Simulation summary

When the reaction O-SiH2(NEt2)* + NH2 → O-SiH(NEt2)* + NH3 (hydrogen abstraction by a radical; following O-H* + SiH2(NEt2)2 → O-SiH2(NEt2)* + HNEt2; the grafted Si is bonded to one O of the surface) on (101) surface of α-cristobalite SiO2 with 4.9 Q³ silanols per nm² (simulation box cross-sectional area: 1.63 nm2) is calculated with r2SCAN+rVV10 (remark: not checked against measurements; depends by tenths of an eV on whether the radical is hydrogen-bonded; depends on whether the radical takes a hydrogen bond), the intrinsic activation energy (adsorbed state to transition state) is 0.08 eV, the ΔE_TS (vs. separated reactants) is -0.31 eV, the reverse activation barrier E_a,r with respect to the adsorbed products is 0.99 eV and the overall kinetic barrier (largest E_later − E_earlier over all pairs of states, counting desorption) is 0.56 eV. We ran HSE06-D3(BJ)//r2SCAN+rVV10 with a CCSD(T) cluster correction on the etch step (*Si)SiHF2 + HCl(g) → *SiH + SiHClF2(g) (HCl breaking the last Si-Si back bond) on Si(111), with one H on each top Si atom (1.15 nm² cell) (remark: r2SCAN+rVV10 missed its lab check on barriers) and found that its barrier height ΔE‡ above the adsorbed pre-reaction complex is 1.74 eV, its ΔE_TS vs. isolated reactants is 1.54 eV and its reverse activation barrier with respect to the adsorbed final state is 2.57 eV. When the etch step (*Si)2GeF2 + HF(g) → (*Si)GeF3 + *SiH (HF breaking the Ge-Si back bond; once the site has reacted with 1 F2) on Si0.5Ge0.5(100)-(2×1) with one F per dimer atom (Ge site with initial d(Ge–F) = 1.72, 1.77 Å and d(Ge–Si) = 2.39, 2.40 Å, 1.22 nm² supercell) is calculated with RPBE//r2SCAN+rVV10 (remark: r2SCAN+rVV10 missed its lab check on barriers; one random arrangement of the alloy), the barrier height measured from the adsorbed state is 1.79 eV, the ΔE_TS (relative to the separated reactants) is 1.76 eV and the reverse barrier is 1.61 eV. We ran HSE06-D3(BJ)//r2SCAN+rVV10 on the reaction N-H* + WCl5 → N-WCl4* + HCl on NH2/NH-terminated amorphous Si3N4 (4.3 NH2/nm², 4.3 NH/nm²) (1.16 nm² of surface per supercell) (remark: r2SCAN+rVV10 missed its lab check on barriers; includes a surface proton's move; its edge-sharing tetrahedra may be unusually reactive; one patch of a glass that a learned potential made; other bonds change too; the slab has a lower form) and found that its barrier height measured from the adsorbed state is 0.84 eV. When the reaction O-H* + MoCl5 → O-MoCl4* + HCl at a full inhibitor layer of aniline (bound by aniline + OH* → C6H6N* + H2O; 4.2 per nm²) on OH-terminated amorphous HfO2 (6.7 OH nm⁻²) (1.19 nm² of surface per supercell) is calculated with rev-vdW-DF2//r2SCAN+rVV10 (remark: not checked against measurements; one patch of a glass that a learned potential made; the adsorbed precursor is ionized, so this holds only at about one per cell), the barrier height measured from the adsorbed state is 2.87 eV. When the reaction NH3 → NH2* + H* (dissociative adsorption) on clean α-Al2O3(0001) surface (slab model with a 1.37 nm² lateral cell) is calculated with rev-vdW-DF2//r2SCAN+rVV10 (remark: r2SCAN+rVV10 missed its lab check on barriers), the ΔE‡ (from the adsorbed state) is 0.86 eV, the energy of the transition state above the separated reactants is -0.81 eV and the reverse barrier is 0.02 eV.